Computed values

## Ca/Ti co-substituted wurtzite Al$_{0.67}$Sc$_{0.33}$N with cation-site fractions of 8.33% Ca and 8.33% Ti, fully relaxed, single Al$_{24}$Sc$_{16}$Ti$_{4}$Ca$_{4}$N$_{48}$ SQS
PBEsol results
v$_{L}$ along c at constant D: 7.69 km s⁻¹

## wurtzite GaN with Ca on 8.33% of the cation sites and Nb on 4.17% of the cation sites, stress-free, one quasi-random Ga42Ca4Nb2N48 cell
PBEsol results
remark: not checked against measurements
v$_{L}$ along c at constant D: 7.28 km s⁻¹

## Mg/Sn co-substituted wurtzite GaN with cation-site fractions of 12.5% Mg and 12.5% Sn, fully relaxed, single Ga$_{36}$Mg$_{6}$Sn$_{6}$N$_{48}$ SQS
r2SCAN results
remark: not checked against measurements
v$_{L}$ along c at constant D: 7.59 km s⁻¹

## wurtzite ZnO with Na on 25% of the cation sites and Al on 25% of the cation sites, stress-free, one quasi-random Zn24Na12Al12O48 cell
PBEsol results
remark: not checked against measurements
v$_{L}$ along c at constant D: 6.29 km s⁻¹